First-principles data

Crystal, Case, Theory, Remark, ΔE_ads for the molecularly adsorbed state (negative = stable) [eV]
amorphous SiO₂ with 4.1 OH per 100 Å² of surface, "tricarbonyl(trimethylenemethane)ruthenium adsorbed on a full inhibitor layer of benzotriazole (bound by benzotriazole + OH* → C6H4N3* + H2O; 2.1 per nm²), 1.45 nm² cell", ωB97M-V//r2SCAN+rVV10, not checked against measurements; one patch of a glass that a learned potential made; the slab has a lower form, -0.87